Calculated properties

At the PBEsol level, the (111) surface of W3Ni (Pm-3m) (11.2 Å film) shows a surface energy of 3.10 J/m².
At the LDA level, L10 CoPt (P4/mmm) (remark: doubtful: it includes the strain energy of another functional's geometry) shows a formation energy of -0.01 eV per atom.
At the MACE-MPA-0 (machine-learned potential) level, a monoclinic ordered PbS0.25Se0.5Te0.25(100) slab (C2/m) (7.1 Å slab) shows a surface energy of 0.47 J/m².
At the PBE0@PBE level, the C_N defect (site 5 of 6) in triclinic LaBN2 (P-1) (1/12 substitution) shows a theoretical gap between filled and empty levels of 2.322 eV, a net spin moment of the cell of 1 μB and a largest spin moment on one atom of 0.202 μB.
According to PW91, the Ge_C defect in trigonal carbon dioxide (P3121) (1/9 substitution) (remark: doubtful: it includes the strain energy of another functional's geometry) has a substitution energy of -1.55 eV.
At the rev-vdW-DF2 level, a two-dimensional crystal of rhombohedral carbon (R-3m) (number of layers: 2) shows a lowest optical phonon at the zone centre (negative if imaginary) of -33.63 cm⁻¹.
At the PBEsol level, the In_Si defect (site 4 of 4) in monoclinic Ir2PtPdSi4 (Pm) (dopant: In, 25%) shows a density of states within about 0.4 eV of the Fermi level of 0.275 states/eV per atom.
According to PET-OMat-S (machine-learned potential), the neutral Pt_Ru defect in orthorhombic RuPt2 (Immm) (27-atom host supercell, Pt-rich regime) has a formation energy of 0.00 eV.